Simulation summary

Calculations on ordered Ga$_{0.75}$Al$_{0.25}$Se$_{0.75}$S$_{0.25}$ (No. 156) with rVV10 yield a calculated widest gap in the density of states around E$_F$ of 0.710 eV and a calculated energy of the lowest unoccupied state relative to the highest occupied state of 0.710 eV.
With HSE06, we obtain for $\mathrm{Br_{O}}$ in α-GaAgO$_2$ (No. 166) (site fraction 1/14) a calculated widest gap in the density of states around E$_F$ of 1.517 eV and a calculated energy of the lowest unoccupied state relative to the highest occupied state of 0.000 eV. Experimentally, undoped GaAgO2 (α, delafossite, R-3m) has a band gap of 2.38 eV.